Computed values

- In3Al2As3Sb2 in R3m, #160: r2SCAN volume 28.8 Å³ per atom
- Hf2S2SeTe in P3m1: PBE+D3(BJ) volume 23.8 Å³ per atom